DFT results

scalar-relativistic CCSD(T) run on an isolated pair of neutral Ti and In atoms, lowest electronic state found, relative to the separate atoms (remark: not checked against measurements) finished: two-body interaction energy at 0.7 Å separation = 588.5 eV, two-body interaction energy at 0.8 Å separation = 356.4 eV, two-body interaction energy at 0.9 Å separation = 227.4 eV, two-body interaction energy at 1 Å separation = 150.4 eV, two-body interaction energy at 1.1 Å separation = 101.2 eV, two-body interaction energy at 1.2 Å separation = 68.52 eV
scalar-relativistic LDA run on isolated neutral Na–Ag atom pair, lowest electronic state found, relative to the separate atoms (remark: not checked against measurements) finished: two-body interaction energy at 1.8 Å separation = 0.925 eV, two-body interaction energy at 2 Å separation = -0.804 eV, two-body interaction energy at 2.2 Å separation = -1.592 eV
scalar-relativistic CCSD(T) run on isolated system of two neutral manganese atoms, lowest electronic state found, relative to the separate atoms (remark: not checked against measurements) finished: two-body interaction energy at 0.6 Å separation = 538.5 eV, two-body interaction energy at 0.7 Å separation = 286.8 eV, two-body interaction energy at 0.8 Å separation = 162.3 eV, two-body interaction energy at 0.9 Å separation = 94.41 eV, two-body interaction energy at 1 Å separation = 54.86 eV, two-body interaction energy at 1.1 Å separation = 31.60 eV
scalar-relativistic ωB97M-V run on isolated neutral C–Co atom pair, lowest electronic state found, relative to the separate atoms (remark: not checked against measurements) finished: two-body interaction energy at 1.4 Å separation = -2.280 eV
scalar-relativistic LDA run on an isolated pair of neutral S and Ba atoms, lowest electronic state found, relative to the separate atoms (remark: not checked against measurements) finished: two-body interaction energy at 2 Å separation = -2.416 eV, two-body interaction energy at 2.2 Å separation = -4.594 eV
scalar-relativistic ωB97M-V run on isolated neutral As–Ta atom pair, lowest electronic state found, relative to the separate atoms (remark: not checked against measurements) finished: two-body interaction energy at 0.8 Å separation = 482.5 eV, two-body interaction energy at 0.9 Å separation = 295.5 eV
scalar-relativistic MP2 run on isolated neutral Mg–Ta atom pair, lowest electronic state found, relative to the separate atoms (remark: not checked against measurements; lacks spin-orbit coupling, which matters here) finished: two-body interaction energy at 0.9 Å separation = 160.1 eV, two-body interaction energy at 1 Å separation = 107.0 eV, two-body interaction energy at 1.1 Å separation = 70.63 eV, two-body interaction energy at 1.2 Å separation = 46.92 eV, two-body interaction energy at 1.3 Å separation = 31.67 eV, two-body interaction energy at 1.4 Å separation = 21.86 eV
scalar-relativistic ωB97M-V run on isolated neutral Ar–Ti atom pair, lowest electronic state found, relative to the separate atoms (remark: not checked against measurements) finished: two-body interaction energy at 0.2 Å separation = 7687.0 eV, two-body interaction energy at 0.25 Å separation = 4937.0 eV, two-body interaction energy at 0.3 Å separation = 3255.8 eV, two-body interaction energy at 0.35 Å separation = 2227.9 eV, two-body interaction energy at 0.4 Å separation = 1582.8 eV, two-body interaction energy at 0.45 Å separation = 1153.4 eV
scalar-relativistic ωB97M-V run on isolated neutral Tc–Os atom pair, lowest electronic state found, relative to the separate atoms (remark: not checked against measurements; lacks spin-orbit coupling, which matters here) finished: two-body interaction energy at 1.1 Å separation = 136.9 eV, two-body interaction energy at 1.2 Å separation = 80.67 eV, two-body interaction energy at 1.3 Å separation = 46.30 eV, two-body interaction energy at 1.4 Å separation = 25.37 eV, two-body interaction energy at 1.5 Å separation = 12.84 eV, two-body interaction energy at 1.6 Å separation = 5.527 eV
scalar-relativistic r²SCAN run on isolated neutral Sc–Hg atom pair, lowest electronic state found, relative to the separate atoms (remark: not checked against measurements) finished: two-body interaction energy at 2.2 Å separation = 1.335 eV, two-body interaction energy at 2.4 Å separation = 0.391 eV, two-body interaction energy at 2.6 Å separation = 0.014 eV, two-body interaction energy at 2.8 Å separation = -0.147 eV
scalar-relativistic PBE0 run on isolated neutral Mo–Tl atom pair, lowest electronic state found, relative to the separate atoms (remark: not checked against measurements; lacks spin-orbit coupling, which matters here) finished: two-body interaction energy at 1.8 Å separation = 11.15 eV, two-body interaction energy at 2 Å separation = 4.606 eV, two-body interaction energy at 2.2 Å separation = 1.432 eV, two-body interaction energy at 2.4 Å separation = 0.081 eV, two-body interaction energy at 2.6 Å separation = -0.628 eV
scalar-relativistic ωB97M-V run on isolated neutral Sb–Hf atom pair, lowest electronic state found, relative to the separate atoms (remark: not checked against measurements) finished: two-body interaction energy at 0.9 Å separation = 442.5 eV, two-body interaction energy at 1 Å separation = 282.1 eV
scalar-relativistic PBE0 run on isolated neutral Br–Pd atom pair, lowest electronic state found, relative to the separate atoms (remark: not checked against measurements) finished: two-body interaction energy at 2.2 Å separation = -2.452 eV
scalar-relativistic MP2 run on an isolated pair of neutral He and Mn atoms, lowest electronic state found, relative to the separate atoms (remark: not checked against measurements) finished: two-body interaction energy at 3.25 Å separation = 0.043 eV
scalar-relativistic MP2 run on isolated neutral Nb–Te atom pair, lowest electronic state found, relative to the separate atoms (remark: not checked against measurements) finished: two-body interaction energy at 0.35 Å separation = 8369.1 eV, two-body interaction energy at 0.4 Å separation = 5741.1 eV, two-body interaction energy at 0.45 Å separation = 4117.2 eV, two-body interaction energy at 0.5 Å separation = 3061.1 eV, two-body interaction energy at 0.6 Å separation = 1766.5 eV, two-body interaction energy at 0.7 Å separation = 1029.5 eV
scalar-relativistic ωB97M-V run on isolated neutral Li–Ir atom pair, lowest electronic state found, relative to the separate atoms (remark: not checked against measurements) finished: two-body interaction energy at 0.4 Å separation = 716.8 eV, two-body interaction energy at 0.45 Å separation = 512.0 eV, two-body interaction energy at 0.5 Å separation = 372.5 eV, two-body interaction energy at 0.6 Å separation = 207.1 eV
scalar-relativistic Hartree-Fock run on isolated neutral He–Sn atom pair, lowest electronic state found, relative to the separate atoms (remark: not checked against measurements) finished: two-body interaction energy at 0.1 Å separation = 6730.1 eV, two-body interaction energy at 0.125 Å separation = 4645.9 eV, two-body interaction energy at 0.15 Å separation = 3384.2 eV, two-body interaction energy at 0.2 Å separation = 2015.3 eV, two-body interaction energy at 0.25 Å separation = 1307.8 eV, two-body interaction energy at 0.3 Å separation = 878.9 eV
scalar-relativistic LDA run on an isolated pair of neutral H and Br atoms, lowest electronic state found, relative to the separate atoms (remark: not checked against measurements) finished: two-body interaction energy at 1.2 Å separation = -3.639 eV
scalar-relativistic LDA run on isolated neutral Be–Ba atom pair, lowest electronic state found, relative to the separate atoms (remark: not checked against measurements) finished: two-body interaction energy at 0.9 Å separation = 82.70 eV, two-body interaction energy at 1 Å separation = 57.17 eV, two-body interaction energy at 1.1 Å separation = 39.42 eV, two-body interaction energy at 1.2 Å separation = 27.02 eV, two-body interaction energy at 1.3 Å separation = 18.50 eV, two-body interaction energy at 1.4 Å separation = 12.76 eV
scalar-relativistic ωB97M-V run on isolated neutral He–Cd atom pair, lowest electronic state found, relative to the separate atoms (remark: not checked against measurements) finished: two-body interaction energy at 0.3 Å separation = 848.0 eV, two-body interaction energy at 0.35 Å separation = 585.3 eV, two-body interaction energy at 0.4 Å separation = 412.3 eV, two-body interaction energy at 0.45 Å separation = 297.1 eV, two-body interaction energy at 0.5 Å separation = 219.1 eV, two-body interaction energy at 0.6 Å separation = 127.1 eV
scalar-relativistic PBE0 run on isolated neutral H–Bi atom pair, lowest electronic state found, relative to the separate atoms (remark: not checked against measurements; lacks spin-orbit coupling, which matters here) finished: two-body interaction energy at 1.1 Å separation = 6.415 eV, two-body interaction energy at 1.2 Å separation = 2.943 eV, two-body interaction energy at 1.3 Å separation = 0.694 eV, two-body interaction energy at 1.4 Å separation = -0.734 eV, two-body interaction energy at 1.5 Å separation = -1.603 eV
scalar-relativistic MP2 run on an isolated pair of neutral V and Pb atoms, lowest electronic state found, relative to the separate atoms (remark: not checked against measurements; lacks spin-orbit coupling, which matters here; less sure, as one determinant describes the pair poorly) finished: two-body interaction energy at 1.6 Å separation = 16.79 eV
scalar-relativistic Hartree-Fock run on isolated neutral F–Co atom pair, lowest electronic state found, relative to the separate atoms (remark: not checked against measurements) finished: two-body interaction energy at 0.4 Å separation = 954.0 eV, two-body interaction energy at 0.45 Å separation = 660.4 eV, two-body interaction energy at 0.5 Å separation = 465.9 eV, two-body interaction energy at 0.6 Å separation = 247.7 eV, two-body interaction energy at 0.7 Å separation = 143.4 eV, two-body interaction energy at 0.8 Å separation = 87.67 eV
scalar-relativistic CCSD(T) run on isolated neutral Al–Re atom pair, lowest electronic state found, relative to the separate atoms (remark: not checked against measurements; lacks spin-orbit coupling, which matters here) finished: two-body interaction energy at 1.5 Å separation = 13.55 eV, two-body interaction energy at 1.6 Å separation = 8.491 eV, two-body interaction energy at 1.8 Å separation = 2.737 eV, two-body interaction energy at 2 Å separation = 0.249 eV, two-body interaction energy at 2.2 Å separation = -0.579 eV